First-principles data

compound & symmetry & method & result & expt. \\
\hline
AgLaSe2 & #6 & r2SCAN+rVV10 & V/N 25.6 Å³/atom & - \\
C17H17ClO4 & #2 & r2SCAN+rVV10 & H–O nearest-neighbor distance 1.00 Å; C–H nearest-neighbor distance 1.08 Å; C–O nearest-neighbor distance 1.24 Å; smallest carbon–carbon separation d_min 1.38 Å; C–Cl nearest-neighbor distance 1.75 Å & - \\
PbFe2(SeO3)4 & P1 & r2SCAN+U & number of 4p electrons per selenium atom in filled states 2.1; occupied Se 4p band center relative to the valence band maximum -5.05 eV; number of 2p electrons per oxygen atom in filled states 4.9; occupied O 2p band center relative to the valence band maximum -3.03 eV & - \\
In5Se5Br & #31 & r2SCAN+rVV10 & energy offset between the first and second valence bands 0.33 eV & - \\
Al3Pd4Hf & #166 & r²SCAN & reflectance at a wavelength of 450 nm 43 %; reflectance at a wavelength of 550 nm 56 %; reflectance at a wavelength of 633 nm 52 %; reflectance at a wavelength of 650 nm 52 % & - \\
GaRuTa & #189 & r²SCAN & perceptual lightness L* 81; a* value -3; CIELAB b* 3; C* 4 & - \\
Ag2SbBr5 & #8 & r2SCAN+rVV10 & calculated energy band gap 2.10 eV & - \\
RbNpSeS & R3m & r2SCAN+rVV10 & μ_Np 3.70 μB; μ_Se -0.04 μB; μ_S -0.04 μB & - \\
Bi2La & #65 & r2SCAN+rVV10 & Bi 6p-band center vs. EF (occupied states) -2.69 eV & - \\
TaAu3Te4 & #215 & r2SCAN+rVV10 & K/μ 1.83; longitudinal sound velocity vL 2.51 km s⁻¹; transverse speed of sound 1.41 km s⁻¹; Debye-averaged speed of sound 1.57 km s⁻¹; θD 150 K; κL,min 0.31 W/(m·K) & - \\
CuTe2Br & #14 & r2SCAN+rVV10 & electron m* at 14° relative to the a–b plane normal 0.54 m_0; electron effective mass along b 0.67 m_0; electron m* at 14° relative to the a axis 1.9 m_0 & - \\
VSnS3 & #62 & r2SCAN+rVV10 & B0 40 GPa & - \\
IrRuTi2 & #123 & r²SCAN & density of states at the Fermi energy 0.67 per eV per atom & - \\
WSrBa2O6 & #201 & r²SCAN & average Bader charge of Ba 1.61 e; average Bader charge of Sr 1.58 e; average Bader charge of W 3.15 e; average Bader charge of O -1.32 e & - \\
antifluorite SnMg2 & - & r²SCAN & ΔHf -0.26 eV/atom & formation enthalpy -76.57 kJ/mol (antifluorite, 300 K) \\
Ni2Ir & P-3m1 & r²SCAN & ε1 at 633 nm -15; absorptive part ε2 of the complex permittivity for 633 nm light 28 & - \\